DFT results

GaAuBrI3 [P1, No. 1]
functional: r2SCAN+D3(BJ)
remark: without LO-TO splitting
ω_max(Γ): 271 1/cm

B4PAs2Sb [R3m, No. 160], (11-20) face, 6.8 Å thin film
functional: GGA-PBEsol
VBM depth below vacuum: 5.17 eV

CaO, substitutional Sr on the Ca site (Sr_Ca), 1-in-27 replacement
functional: MACE-MPA-0+D3(BJ) (machine-learned potential)
substitution energy: 0.82 eV

Cu3Si, slab model of the (0001) surface, slab thickness of about 8 Å
functional: r²SCAN
remark: doubtful: the k-mesh, or the interpolation on it, may be too coarse
workfunction: 4.80 eV

Cu4Au5Mg [P4/mmm, No. 123]
functional: PET-OMat-S (machine-learned potential)
E_f: -0.17 eV/atom

ordered Hf0.5Ti1.5CrSi2 [Amm2, No. 38]
functional: optB86b-vdW
remark: doubtful: it includes the strain energy of another functional's geometry
E_f: -0.60 eV/atom

Rh3W [P6_3/mmc, No. 194], substitutional La on the W site (La_W), 1-in-6 replacement
functional: r²SCAN
DOS near EF (about ±0.4 eV): 0.703 states/eV per atom

CuRh4Zr5 [P4/mmm, No. 123]
functional: SG4
DOS near EF (about ±0.2 eV): 0.909 states/eV per atom

MoAlN2 [P3m1]
functional: r2SCAN+SOC
DOS near EF (about ±0.2 eV): 0.733 states/eV per atom
mean Fermi velocity ⟨vF⟩: 2.338 10⁵ m/s

MnFe2Al3 [P4/mmm]
functional: PET-OMat-S (machine-learned potential)
min. optical phonon freq. at Γ (imag. as negative): 165.2 1/cm

CuMg4O5 [I4/mmm, No. 139], (110) face, 4.2 Å thin film
functional: HSE
largest single-site spin moment (m_max): 0.751 Bohr magnetons

Fe3Mn [P4/mmm, No. 123], substitutional Cr on the Mn site (Cr_Mn), 25% Cr substitution
functional: PBEsol+DMFT
largest screened d-shell local moment in the paramagnetic phase: 1.890 Bohr magnetons
largest instantaneous d-shell magnetic moment: 2.645 Bohr magnetons

ordered AlP0.4Sb0.6 [I-4m2, No. 119], neutral vacant Al site (Va_Al) (site 2 of 3), supercell size: 50 atoms, reference: pure elements
functional: PBEsol+D3(BJ)
remark: doubtful: it includes the strain energy of another functional's geometry
E_form: 2.16 eV

scheelite-type CaMoO4 [I41/a], (001) surface, 8.5 Å film
functional: r²SCAN
surface formation energy: 0.56 J m-2

VO2 [I4/m, No. 87], (100) face, 10.0 Å thin film
functional: HSE
largest single-site spin moment (m_max): 0.904 Bohr magnetons

ordered In0.75Ga0.25P0.25As0.75 [Cm, No. 8], (010) face, 8.4 Å thin film
functional: HSEsol
calculated bandgap energy: 1.65 eV

Co2Ir2Ru, slab model of the (0001) surface, approximately 10 Å thick, indexed in the ordered unit cell, with Ag on the outermost Ir sites
functional: PBEsol+SOC
DOS near EF (about ±0.2 eV): 1.019 states/eV per atom
largest single-site spin moment (m_max): 1.199 Bohr magnetons
maximum absolute local orbital moment: 0.076 Bohr magnetons

Sc3Ir2Co [P-3m1]
functional: SOGGA
remark: doubtful: it includes the strain energy of another functional's geometry
E_f: -0.76 eV/atom

Zr8N3O2 [C2/m]
functional: WC
remark: doubtful: it includes the strain energy of another functional's geometry
E_f: -1.91 eV/atom

Zn6AgPd2 [P-62m, No. 189]
functional: r2SCAN+SOC
DOS near EF (about ±0.2 eV): 0.277 states/eV per atom

NiSr2O3Cl, slab model of the (100) surface, roughly 8 Å in thickness, outermost Ni sites occupied by Co
functional: GGA-PBEsol
workfunction: 4.38 eV

HfGa2CdO6 [P-3m1, No. 164], (11-20) face, 3.4 Å thin film
functional: r2SCAN+D3(BJ)-ATM
VBM depth below vacuum: 6.90 eV

PbGe4SeSTe3 [Cm]
functional: PET-OMAD-S (machine-learned potential)
ω_max(Γ) of the simulation cell: 241.1 1/cm
E_mix (ref. PbGe4S2Te3 and PbGe4Se2Te3, both Cm): 1.130 meV per atom

Nb5WC2N4 [P3m1], neutral C vacancy (next to 6 Nb), 48-atom cell
functional: GGA-PBEsol
DOS near EF (about ±0.4 eV): 0.271 states/eV per atom

Pt2ZnGa2 [P-3m1], Cu substituting for Zn, 1 in 6
functional: HSE
substitution energy: 0.76 eV

stannite-type ZnCu2GeS4, substitutional Re on the Zn site (Re_Zn), 1-in-5 replacement
functional: HSE
remark: doubtful: the moment doesn't fit the electron count, so bands are partly filled on this k-mesh
calculated largest energy gap near the Fermi level: 0.562 eV
calculated occupied-unoccupied gap: 0.000 eV
net spin magnetisation per cell: 0.750 Bohr magnetons
largest single-site spin moment (m_max): 0.255 Bohr magnetons
lab value: undoped ZnCu2GeS4 (stannite, I-42m): band gap = 2.25 eV (300 K, direct)

Zr3S2Se4, Bi substituting for Se (site 1 of 2) in a sheet, 1 in 12
functional: GGA-PBEsol
workfunction: 5.22 eV

Cu2IrMg4 [R-3m, No. 166], (0001) face, 21.1 Å thin film
functional: DFT-LDA
DOS near EF (about ±0.2 eV): 0.505 states/eV per atom

PdRuV6 [Pm-3, No. 200]
functional: r²SCAN
cell parameter a: 4.760 Å

NiMnGe [Cmcm, No. 63]
functional: r²SCAN
net spin moment: 1.29 μ_B/atom

Ge3SiC [C2/m, No. 12], neutral C antisite on the Si site (C_Si), cell size N_atoms = 30
functional: r²SCAN
mean outward relaxation of the nearest neighbours around the defect: -0.300 Å
largest displacement magnitude among host-lattice atoms: 0.341 Å

Ni2Co5, slab model of the (001) surface, roughly 11 Å in thickness, a {210} face of the cubic parent, outermost cobalt substituted with iron
functional: r²SCAN
net spin moment: 1.69 μ_B/atom